When an O atom (neighbours Zn at 1.92 Å (which has 3 O), Zn at 1.95 Å (4 O), Zn at 2.05 Å (5 O), In at 2.16 Å (6 O); 2.74 Å from the defect) at interstitial H (charge -1; as H on metal; nearest metals Zn at 1.7 Å, In at 1.8 Å, Ga at 2.5 Å, Zn at 3.3 Å and Zn at 3.3 Å) in amorphous InGaZnO4 cooled from the melt at 270 K/ps is calculated with r2SCAN (remark: such values missed their lab check; a learned potential made the glass; usually not the lowest form at this charge; the sign means little, as η is near 1), the NQCC C_Q for ¹⁷O is 2.23 MHz and the asymmetry ηQ of the quadrupole coupling tensor is 0.89. We ran r2SCAN on an unsupported 0.44-nm-thick nanosheet with (101) faces, made of tetragonal TiAl3 (I4/mmm, No. 139) (D022 structure, 5 atomic layers, both faces Al-terminated and cut 0.87 Å above the next Al layer, 300 K, current along [010]) (remark: not checked against measurements; magnetic here, unlike the bulk, perhaps spuriously; functionals differ widely on its moments) and found that its width-normalized ballistic conductance is 2.58 G₀/nm, its conductance per unit cross-section in the ballistic limit is 0.457 ×10¹⁵ S/m², its Sharvin conductance per unit area relative to the bulk value is 0.830, its σ/σ_bulk in the constant relaxation time approximation with τ = τ_bulk is 0.785 and its majority-spin fraction of the ballistic conductance is 53 %. We ran PBEsol ΔSCF on r²SCAN+rVV10 geometries on a Cl atom (bonded to Si of the surface) of reacted AlMe2Cl (split into Al (on N), 2 × CH3 (on Si) and Cl (on Si)) on bare β-Si3N4(0001) (coverage 0.67 per nm²) (remark: not checked against measurements; the surface is metastable, as it has a lower form; other products may be lower) and found that its core-level Cl 2p3/2 binding-energy shift (relative to Cl bonded to Al in gaseous AlMe2Cl) is -0.28 eV. We ran B2GP-PLYP-D3(BJ)//ωB97X-D3(BJ) on the gas-phase dissociation AlMe(OSiH3) → Al(OSiH3) + CH3 (remark: not checked against measurements) and found that its 0 K bond dissociation energy is 1.35 eV. When the intermediate in the aqueous cleavage of the Ga-O bond of Ga(OH)2(H2O)-OSn(OH)3 (a cluster model of an oxide of In, Ga, Zn or Sn, such as IGZO or ITO) by HF2⁻ (3 further explicit waters, etchant at 1 mol/L, a path on which the metal first binds the new group; at this point: with the bond whole and a new group other than water on the metal) is calculated with B3LYP-D4/C-PCM, the distance between the central Ga and the leaving O is 1.942 Å, the new-bond length d(Ga–F) is 1.925 Å and the ∠(new bond, bond to LG) is 90 °. We ran r2SCAN on an O atom (neighbours Ga at 1.88 Å (which has 4 O), Ga at 1.88 Å (3 O), Ga at 1.97 Å (5 O); 2.94 Å from the defect) at an O vacancy (charge +1; the missing O was bonded to 1 In and 2 Ga; nearest metals Ga at 1.8 Å, Ga at 2.0 Å, In at 2.1 Å, Ga at 3.6 Å and Ga at 3.6 Å) in amorphous In-Ga-O with In:Ga = 1:5 (remark: a learned potential made the glass; this form is never the stable one in HSE06) and found that its s-like net spin within the atom's PAW radius is 0.005 electrons and its p component of the local spin magnetization in the PAW sphere is 0.047 electrons. When a surface Hf atom (bonded to 6 O, and to As of the adsorbate; 1.9 Å below the adsorbate-free surface's top heavy atom) beside intact adsorbed AsH3 on hydroxylated monoclinic HfO2(-111) surface (2.3 terminal OH/nm², 2.3 bridging OH/nm²) (adsorbed at an areal density of 0.76/nm²) is calculated with r²SCAN+rVV10, the shortest Hf–O bond is 2.02 Å, the Hf-O bond length (max) is 2.24 Å and the surface–adsorbate Hf–As bond length is 2.99 Å. We ran r²SCAN-D4//ωB97X-D3(BJ) on the gas-phase dissociative ionization e⁻ + AsOF2 → AsF2⁺ + O + 2 e⁻ (remark: not checked against measurements) and found that its thermochemical reaction threshold ΔE(0 K) is 12.76 eV. When As on Al's site in alpha-Al2O3 (R-3c) (charge +2, no free-carrier scattering, 1e20 defects/cm³, 300 K, relaxation-time approximation) is calculated with r²SCAN + T-matrix and Boltzmann transport (remark: this method missed its lab check on dopants that give free carriers; the defect's scattering is probably a little low), the frequency below which phonons contribute 50% of κL is 4.2 THz and the phonon mean free path at 50% cumulative thermal conductivity is 58 nm. When the fragmentation of an isolated Rh(CO)(N2) molecule into Rh(N2)⁻ and CO upon electron attachment is calculated with CCSD(T)//ωB97X-D3(BJ) (remark: not checked against measurements; some of this molecule's thresholds have a large triples correction), the thermochemical reaction threshold ΔE(0 K) is 1.02 eV. When the elementary step CH3C(O)CHCCH2* → CH3CO* + CH2CCH* on Si-terminated IrSi(011) (b < a < c setting) is calculated with r²SCAN+rVV10//rev-vdW-DF2 (remark: not checked against measurements), the ΔEr (each adsorbed species calculated separately) is -0.10 eV. When CHCHCHCHCH/NiSi(010) (Ni/Si-terminated, axis convention b < a < c) is calculated with RPBE//rev-vdW-DF2 (remark: the same calculation in rev-vdW-DF2 missed its lab check; the surface itself rearranges), the formation energy referenced to gas-phase CH4 and H2 is 6.32 eV. When the (411) twin boundary in θ-CuAl2 is calculated with PBEsol + Landauer transport (remark: the same calculation in r2SCAN missed its lab check on pure metals' clean boundaries; may include another fault beside the boundary), the RA product is 0.855 fΩ m², the mean electron reflection probability is 45.3 % and the area-normalized Landauer conductance is 0.5292 ×10¹⁵ S/m². When the reaction SiHOH* → SiOH* + H* on Si-terminated tetragonal MoSi2(112) is calculated with rev-vdW-DF2, the breaking Si-H bond distance at the TS is 1.56 Å, the TS imaginary mode frequency with a frozen slab (absolute value) is 69 cm^-1, the transition-state net Bader charge of the adsorbate is -0.10 e and the ZPE(TS) − ZPE(reactant state) is -0.04 eV. When a Gd-on-Ga substitution (GdGa) in zinc-blende GaAs (F-43m, No. 216) (charge state q = 0) is calculated with PBEsol (partly with r²SCAN force constants) + T-matrix (remark: not checked against measurements; from a small supercell, whose images affect the defect strongly), the frequency of resonant phonon scattering is 1.1 THz. We ran PBEsol + Boltzmann transport with a constant mean free path on hexagonal Ga2Sr (P6/mmm, No. 191) (cell and coordinates from the r²SCAN meta-GGA) (remark: not checked against measurements) and found that its transverse ordinary magnetoresistance Δρ/ρ0 (three-axis mean, B × mean free path = 100 T·nm) is 0.44 %, its transverse ordinary magnetoresistance Δρ/ρ0 (three-axis mean, B × mean free path = 1000 T·nm) is 18 %, its longitudinal orbital MR (three-axis average, field × mean free path = 100 T nm) is 0.089 % and its longitudinal orbital MR (three-axis average, field × mean free path = 1000 T nm) is 4.0 %. We ran scalar-relativistic ωB97M-V on the Na–Pd pair (neutral atoms, isolated) (lowest electronic state found, classical scattering, repulsive part of the potential, vs. center-of-mass energy) (remark: not checked against measurements) and found that its diffusion cross section at 100 eV is 3.42 Å², its diffusion cross section at 300 eV is 2.02 Å², its diffusion cross section at 1000 eV is 1.00 Å² and its diffusion cross section at 3000 eV is 0.474 Å². We ran ωB97M-V without VV10//ωB97X-D3(BJ) on gaseous AlMe2(NH2) (name: amidodimethylaluminium) (remark: not checked against measurements) and found that its isotropic static electronic polarizability is 9.21 Å^3. We ran PBEsol on a rutile cell of 16 TiO2 formula units with 1 Ti replaced with Be and 2 H inserted interstitially (space group P1, fully optimized lattice, most stable atomic arrangement found) (remark: not checked against measurements; the rutile cell is partly reconstructed; the rutile cell can't hold a distortion that may lower it) and found that its softest optical mode frequency at Γ (50 atoms per cell, LO-TO splitting not included) is 63 cm^-1 and its Gamma-point frequency of the top optical branch (50-atom cell, nonanalytic term omitted) is 3232 cm^-1. We ran ωB97M-V//ωB97X-D3(BJ) on dissociative electron attachment to gas-phase SiI2 yielding SiI⁻ + I (remark: not checked against measurements) and found that its thermochemical reaction threshold ΔE(0 K) is 1.40 eV. We ran scalar-relativistic r²SCAN on the V–Fe pair (neutral atoms, isolated) (spin treatment: unrestricted, state: lowest found) and found that its twice the total spin projection (2S_z) at 1.1 Å is 1, its twice the total spin projection (2S_z) at 1.2 Å is 1, its twice the total spin projection (2S_z) at 1.3 Å is 1 and its twice the total spin projection (2S_z) at 1.4 Å is 1. We ran RPBE//r²SCAN+rVV10 on the removal of one surface atom as Al(g) on H/Al(111) with 1.2 H atoms nm⁻² adsorbed on the originally clean surface (surface unit cell of 0.83 nm²) (remark: not checked against measurements; an upper bound) and found that its E_rem, lowest value among the sites found, any ligands sourced from the surface is 3.44 eV. When SiH2CH3* → CH3* + SiH2* on the Si-terminated TiSi(210) surface (b < c < a) is calculated with RPBE//rev-vdW-DF2 (remark: not checked against measurements), the ΔEr (each adsorbed species calculated separately) is 0.86 eV. When the etch reaction MgF2(s) + 2 HBr(g) → MgBr2(g) + 2 HF(g) of MgF2 in its bulk form (P42/mnm) is calculated with HSE06-D3(BJ)//r²SCAN+rVV10 (remark: only r2SCAN+rVV10 has a lab check's verdict), the overall energy of reaction per atom etched is 3.49 eV.